Calculated properties

We ran r2SCAN + SOC on BaBe2(AsO4)2 in P-3m1 and found that its valence spin splitting is 0.00 meV, its valence spin splitting coefficient α is 0.00 eV Å, its conduction spin splitting is 0.00 meV and its conduction spin splitting coefficient α is 0.00 eV Å.
We ran r2SCAN + SOC on RbCu(BF4)2 in R-3 and found that its valence spin splitting is 0.00 meV, its valence spin splitting coefficient α is 0.00 eV Å, its conduction spin splitting is 0.00 meV and its conduction spin splitting coefficient α is 0.00 eV Å.
When CsAlO2 in Fd-3m is calculated with r2SCAN + SOC, the valence spin splitting is 0.00 meV, the valence spin splitting coefficient α is 0.00 eV Å, the conduction spin splitting is 0.00 meV and the conduction spin splitting coefficient α is 0.00 eV Å.
When BiInBr6 in C2 is calculated with r2SCAN + SOC, the valence spin splitting is 58 meV and the conduction spin splitting is 360 meV.